InGa3Sb4 (P3m1), neutral antisite Ga on the In sublattice, pure-element reservoirs, 32-atom supercell
functional: r2SCAN
formation energy: -0.09 eV